monoclinic Cu3Al4 [C2/m, #12] by DFT-PBE → min. internuclear distance 2.572 angstrom